DFT results

Q: What does r²SCAN give for Y₃Ir₆P₅ [#59]?
A: The D(EF) with spin-orbit interaction is 0.36 per eV per atom and the E_coh (SOC) is 5.88 eV atom⁻¹.

Task: estimate the r²SCAN result for W₂NiRu [#123].
Answer: D(EF) with spin-orbit interaction 0.56 per eV per atom and E_coh (SOC) 6.43 eV atom⁻¹

Task: estimate the r²SCAN result for ScIr₂SiB [#107].
Answer: D(EF) with spin-orbit interaction 0.26 per eV per atom and E_coh (SOC) 6.44 eV atom⁻¹

Task: estimate the r²SCAN result for Ti2W2Rh [I4/mmm].
Answer: D(EF) with spin-orbit interaction 0.38 per eV per atom and E_coh (SOC) 6.38 eV atom⁻¹

Q: What does r²SCAN give for Ag₄Au₃Ge [#71]?
A: The D(EF) with spin-orbit interaction is 0.30 per eV per atom.

Q: What does r²SCAN give for CaAu₄Al [#63]?
A: The D(EF) with spin-orbit interaction is 0.28 per eV per atom.

Task: estimate the r²SCAN result for AcZn₂AlSi [#44].
Answer: D(EF) with spin-orbit interaction 0.24 per eV per atom

Task: estimate the r²SCAN result for TiWP₂ [#164].
Answer: D(EF) with spin-orbit interaction 0.37 per eV per atom and E_coh (SOC) 5.55 eV atom⁻¹

Task: estimate the r²SCAN result for Ta₃FeN [#63].
Answer: D(EF) with spin-orbit interaction 0.59 per eV per atom and E_coh (SOC) 7.00 eV atom⁻¹

Task: estimate the r2SCAN+rVV10 result for K₂PbBi₂ [#12].
Answer: D(EF) with spin-orbit interaction 0.09 per eV per atom

Task: estimate the r²SCAN result for Co₂Sn₁₃ [#2].
Answer: D(EF) with spin-orbit interaction 0.36 per eV per atom

Task: estimate the r²SCAN result for TaNb₄In [#12].
Answer: D(EF) with spin-orbit interaction 0.93 per eV per atom

Q: What does r²SCAN give for BaRhSn [P21/c]?
A: The D(EF) with spin-orbit interaction is 0.51 per eV per atom.

Task: estimate the r²SCAN result for Pd₂Pt₆Al [#136].
Answer: D(EF) with spin-orbit interaction 1.01 per eV per atom

Task: estimate the r²SCAN result for Ir₃Te₄Se₂ [#12].
Answer: D(EF) with spin-orbit interaction 0.18 per eV per atom

Q: What does r2SCAN+rVV10 give for Ba6IrBi2 [P21/c]?
A: The D(EF) with spin-orbit interaction is 0.33 per eV per atom.

Q: What does r²SCAN give for Pd2Pt5Ag [Pbam]?
A: The D(EF) with spin-orbit interaction is 1.40 per eV per atom.

Task: estimate the r²SCAN result for BaAu₂Zn [#166].
Answer: D(EF) with spin-orbit interaction 0.44 per eV per atom

Task: estimate the r²SCAN result for Ca₂RhIr₃As₄ [#115].
Answer: D(EF) with spin-orbit interaction 0.41 per eV per atom

Task: estimate the r²SCAN result for Ta₄W [#87].
Answer: D(EF) with spin-orbit interaction 1.04 per eV per atom and E_coh (SOC) 7.58 eV atom⁻¹

Task: estimate the r²SCAN result for Hf₅ZrIn₆ [#65].
Answer: D(EF) with spin-orbit interaction 0.56 per eV per atom

Task: estimate the r²SCAN result for Ni2Bi3Te [C2/m].
Answer: D(EF) with spin-orbit interaction 0.39 per eV per atom

Task: estimate the r²SCAN result for La₂CuHfS₅ [#36].
Answer: D(EF) with spin-orbit interaction 0.18 per eV per atom and E_coh (SOC) 5.54 eV atom⁻¹

Task: estimate the r2SCAN+rVV10 result for Ba₃InBi [#12].
Answer: D(EF) with spin-orbit interaction 0.83 per eV per atom

Q: What does r²SCAN give for ordered Pt₃Sn₀.₅Ge₀.₅ [#123]?
A: The D(EF) with spin-orbit interaction is 0.40 per eV per atom.

Q: What does r2SCAN+rVV10 give for AuTa₂Se₆ [#12]?
A: The D(EF) with spin-orbit interaction is 0.31 per eV per atom.

Q: What does r²SCAN give for Mg₅Hf [#123]?
A: The D(EF) with spin-orbit interaction is 0.41 per eV per atom and the E_coh (SOC) is 2.38 eV atom⁻¹.

Q: What does r²SCAN give for Sc₄AsTe₂S [#10]?
A: The D(EF) with spin-orbit interaction is 0.47 per eV per atom.

Task: estimate the r²SCAN result for PdPt₉Sn₂ [#123].
Answer: D(EF) with spin-orbit interaction 0.87 per eV per atom

Task: estimate the r2SCAN+rVV10 result for Ti₅P₂Te₄ [#166].
Answer: D(EF) with spin-orbit interaction 0.35 per eV per atom

Q: What does r²SCAN give for Y₃Mg₃PdAu₂ [#189]?
A: The D(EF) with spin-orbit interaction is 0.80 per eV per atom.

Q: What does r²SCAN give for ZrNi₂Ir [#123]?
A: The D(EF) with spin-orbit interaction is 0.70 per eV per atom and the E_coh (SOC) is 5.83 eV atom⁻¹.